Computed values

When an O atom (bonded to 3 In and 1 Zn; 2.07 Å from the defect) at an O vacancy holding one H (charge +1; as H on metal; the missing O was bonded to 3 In and 1 Zn; nearest metals Zn at 1.9 Å, In at 2.2 Å, In at 2.3 Å, In at 2.7 Å and Zn at 3.6 Å) in non-crystalline In–Ga–Zn oxide with [In]:[Ga]:[Zn] = 1:1:2 is calculated with r2SCAN meta-GGA (remark: not checked against measurements; a learned potential made the glass; includes a lasting rearrangement of the glass; without the cell's charged background, about 0.2 eV higher per unit of positive charge; with the core hole its sign may differ), the O 1s BE shift (initial state only) vs. mean O BE of the defect-free film is 0.01 eV and the initial-state O 1s core-level binding energy shift relative to the same atom in the defect-free structure is 0.21 eV. We ran r2SCAN meta-GGA on an O atom (bonded to 1 In and 2 Ga; 3.12 Å from the defect) at interstitial H (charge -1; as a hydroxyl; nearest metals Ga at 2.5 Å, Ga at 2.5 Å, Ga at 2.7 Å, Ga at 3.0 Å and Ga at 3.1 Å) in amorphous indium-gallium oxide (1:5 In:Ga) (remark: not checked against measurements; a learned potential made the glass; metals trap two of the electrons, and in HSE06 such forms are almost never as stable as charge +1; includes a lasting rearrangement of the glass; without the cell's charged background, about 0.2 eV higher per unit of positive charge; with the core hole its sign may differ) and found that its O 1s BE shift (initial state only) vs. mean O BE of the defect-free film is -0.19 eV and its initial-state O 1s core-level binding energy shift relative to the same atom in the defect-free structure is -0.28 eV. When an O atom (bonded to 2 Ga and 1 Zn; to 1 In, 2 Ga and 1 Zn without the defect; 3.90 Å from the defect) at interstitial H (charge -1; as a hydroxyl; nearest metals Zn at 2.3 Å, Zn at 2.6 Å, Zn at 2.6 Å, In at 2.7 Å and Zn at 2.9 Å) in amorphous InGaZnO4 (cooled at 3 K/ps) is calculated with r2SCAN meta-GGA (remark: not checked against measurements; a learned potential made the glass; metals trap two of the electrons, and in HSE06 such forms are almost never as stable as charge +1; includes a lasting rearrangement of the glass; without the cell's charged background, about 0.2 eV higher per unit of positive charge; with the core hole its sign may differ), the O 1s BE shift (initial state only) vs. mean O BE of the defect-free film is 0.40 eV and the initial-state O 1s core-level binding energy shift relative to the same atom in the defect-free structure is 0.04 eV. When an O atom (neighbours Zn at 2.05 Å (which has 4 O), Zn at 2.05 Å (4 O), Zn at 2.13 Å (3 O), In at 2.16 Å (5 O); 1.91 Å from the defect) at an O vacancy (charge 0; the missing O was bonded to 1 In and 3 Zn; nearest metals Zn at 1.4 Å, Zn at 1.8 Å, In at 2.0 Å, Zn at 2.5 Å and Zn at 3.1 Å) in amorphous In-Zn oxide (In:Zn = 1:3) is calculated with r2SCAN meta-GGA (remark: not checked against measurements; a learned potential made the glass; the structure isn't a minimum in HSE06; with the core hole its sign may differ), the O 1s BE shift (initial state only) vs. mean O BE of the defect-free film is 0.20 eV and the initial-state O 1s core-level binding energy shift relative to the same atom in the defect-free structure is 0.27 eV.